[DFT (PBE)] SrRuO3 (space group Pnma): density of states within about 0.4 eV of the Fermi level = 0.875 states/eV per atom
[PET-OMAD-S (machine-learned potential)] WTi3Si4 (space group Pmm2), neutral W vacancy, 32-atom cell, from the pure elements: formation energy = 1.68 eV